- NaHS [I4/m], +2.4% biaxial strain in the (001) plane, other dimensions held: DFT-r2SCAN mean NN distance 1.866 angstrom, shortest H–neighbor distance in the first coordination shell 1.351 angstrom, maximum first-shell H–neighbour separation r_max 1.351 angstrom
- CaF₆Mn [#166], in the SrMnF₆ lattice: DFT-HSE06 mean NN distance 1.919 angstrom, mean Ca-site bond distance (CN = 12) 2.714 angstrom
- BiSb₃SeTe₅ [#6], in the InSb₃SeTe₅ lattice: r²SCAN+D3(BJ) mean NN distance 2.981 angstrom, mean Bi-site bond distance (CN = 6) 3.090 angstrom
- Nb3W5 [Im-3m], on the lattice of V3W5: DFT-r2SCAN mean NN distance 2.681 angstrom, mean Nb-site bond distance (CN = 8) 2.681 angstrom
- Hg2Cd2Se3Te [Pm], +1.5% biaxial strain in the (100) plane, other dimensions held: DFT-r2SCAN mean NN distance 2.707 angstrom, shortest Se–neighbor distance in the first coordination shell 2.660 angstrom, maximum first-shell Se–neighbour separation r_max 2.739 angstrom
- Ba₄OP₂ [#64], (001) in-plane biaxial strain of +1%, no out-of-plane cell relaxation: DFT-r2SCAN mean NN distance 2.900 angstrom, shortest O–neighbor distance in the first coordination shell 2.621 angstrom, maximum first-shell O–neighbour separation r_max 3.003 angstrom
- Y2ScGaN4 [Pmmm], on the lattice of Y2ScInN4: DFT-HSE06 mean NN distance 2.357 angstrom, mean Ga-site bond distance (CN = 6) 2.367 angstrom
- inverse perovskite Ca₃OSn, (110) in-plane biaxial strain of +2.25%, no out-of-plane cell relaxation: DFT-HSE06 mean NN distance 2.641 angstrom, shortest Sn–neighbor distance in the first coordination shell 3.414 angstrom, maximum first-shell Sn–neighbour separation r_max 3.490 angstrom